First-principles data

InMgCuTe3 (C222_1, orthorhombic), element: In by r²SCAN -> mean In 3d5/2 core-level shift due to screening 0.57 eV